Formula, Symmetry, Method, WF [eV]
(001) Mn2VC surface, #62, r2SCAN, 4.21